r2SCAN on HSE06 geometries run on wurtzite GaN, complex formed by a substitutional Ca impurity at the Ga site and a substitutional Sc impurity at the Ga site, charge +1, spin 1, about Cs symmetry, nucleus: Ga with 4 N at 1.91 to 1.99 Å, 1.99 Å from the atom with the most spin, mean of 2 alike (remark: the isotropic part lacks core polarization; in a test radical the isotropic part was over 25% off the all-electron value) finished: isotropic hyperfine parameter a(⁶⁹Ga) = -42.6 MHz, ⁶⁹Ga anisotropic hyperfine parameter b (A∥ = a + 2b) = 0.76 MHz
r2SCAN on HSE06 geometries run on β-Ga2O3 (C2/m, no. 12), substitutional Br impurity at the O site, charge +2, spin 1/2, on the O site with 3 Ga at a mean 1.91 Å, about C1 symmetry, nucleus: Ga with 5 O at 1.90 to 2.07 Å and 1 Br at 2.49 Å, 3.83 Å from the atom with the most spin (remark: this charge is never the stable one; the isotropic part lacks core polarization; in a test radical the isotropic part was over 25% off the all-electron value) finished: isotropic hyperfine parameter a(⁶⁹Ga) = -9.93 MHz, ⁶⁹Ga anisotropic hyperfine parameter b (A∥ = a + 2b) = 0.29 MHz
r2SCAN on HSE06 geometries run on zinc-blende GaAs (F-43m), Te on As's site next to a vacancy of Ga, charge 0, spin 1, about C3v symmetry, nucleus: Ga with 4 As at 2.45 to 2.48 Å, 2.46 Å from the atom with the most spin, mean of 6 alike (remark: the ground state is unsure; probably depends on the cell's size; the isotropic part lacks core polarization; in a test radical the isotropic part was over 25% off the all-electron value) finished: isotropic hyperfine parameter a(⁶⁹Ga) = -8.04 MHz, ⁶⁹Ga anisotropic hyperfine parameter b (A∥ = a + 2b) = 3.68 MHz
PBEsol on HSE06 geometries run on ordered Hf0.5Zr0.5O2 (Pc, no. 7), complex formed by a substitutional Ga impurity at the Hf site and a substitutional N impurity at the O site, polar orthorhombic phase, Hf and Zr in alternate (001) planes, charge +1, spin 1/2, on the O site with 2 Hf and 1 Zr at a mean 2.11 Å, about C1 symmetry, nucleus: Ga with 4 O at 1.86 to 2.15 Å and 1 N at 1.92 Å, part of the defect, 1.92 Å from the atom with the most spin (remark: the isotropic part lacks core polarization) finished: isotropic hyperfine parameter a(⁶⁹Ga) = -154 MHz, ⁶⁹Ga anisotropic hyperfine parameter b (A∥ = a + 2b) = 2.95 MHz
hybrid DFT (HSE06) run on zinc-blende GaP (F-43m, no. 216), complex formed by a substitutional Mg impurity at the Ga site and the P vacancy, charge +1, spin 1/2, about C3v symmetry, nucleus: Ga with 4 P at 2.36 to 2.39 Å, 3.67 Å from the atom with the most spin, mean of 3 alike (remark: this charge is never the stable one; the isotropic part lacks core polarization) finished: isotropic hyperfine parameter a(⁶⁹Ga) = 13.0 MHz, ⁶⁹Ga anisotropic hyperfine parameter b (A∥ = a + 2b) = 1.57 MHz
hybrid DFT (HSE06) run on rutile SnO2, complex formed by a substitutional Ga impurity at the Sn site and the O vacancy, charge +2, spin 1/2, about Cs symmetry, nucleus: Ga with 5 O at 1.84 to 2.19 Å, part of the defect, 2.19 Å from the atom with the most spin (remark: the isotropic part lacks core polarization) finished: isotropic hyperfine parameter a(⁶⁹Ga) = -28.9 MHz, ⁶⁹Ga anisotropic hyperfine parameter b (A∥ = a + 2b) = -1.07 MHz
PBEsol on HSE06 geometries run on m-ZrO2, complex formed by a substitutional Ga impurity at the Zr site and a substitutional Nb impurity at the Zr site, charge +1, spin 1/2, about C1 symmetry, nucleus: Ga with 6 O at 1.91 to 2.15 Å, part of the defect, 2.15 Å from the atom with the most spin (remark: a lower, rearranged state exists; the isotropic part lacks core polarization) finished: isotropic hyperfine parameter a(⁶⁹Ga) = -50.9 MHz, ⁶⁹Ga anisotropic hyperfine parameter b (A∥ = a + 2b) = -0.80 MHz